Simulation summary

Within rev-vdW-DF2, CeMg2Si2-type BaPd2As2 is found to have a near-Fermi-level density of states (DOS, window half-width ≈ 0.4 eV) of 0.558 states/eV per atom.
Within PBE, SnSiO4 (P21) is found to have a min. internuclear distance of 1.619 Å.
A 2D slab of BiSbTe3 (C2/m) (1L nanosheet) was studied in PBE+D3(BJ), where its ionisation energy equals 5.1 eV.
MoReS2Se2 (Cm) was studied in PBE+D3(BJ), where its a-axis lattice constant equals 12.58 Å, its unit-cell edge length b equals 3.175 Å, its c lattice constant equals 5.546 Å, its ρ_calc equals 7.620 g/cm^3, its nearest-neighbor distance averaged over all atoms equals 2.427 Å and its angle β between the conventional lattice vectors a and c equals 97.05 degrees.